First-principles data

Formula & Space group & Theory & Formation energy [eV/atom] \\
\hline
C36H28Fe3N10S2 & P-1 & r2SCAN+rVV10 & 0.1 \\
SrMg5Pd2 & Immm & r2SCAN meta-GGA & -0.4 \\
Heusler Rh2MnGe & - & r2SCAN meta-GGA & -0.6 \\
Rb2CeP2S7 & C2 & r2SCAN+rVV10 & -1.2 \\
CaTa6Sn6 & P6/mmm & r2SCAN meta-GGA & -0.2 \\
RbYAuTe3 & Cmcm & r2SCAN+rVV10 & -1.1 \\
CsRbBeBr4 & P2_1/m & r2SCAN+rVV10 & -1.7 \\
Ba7Al4Sn9 & Fmm2 & r2SCAN meta-GGA & -0.6 \\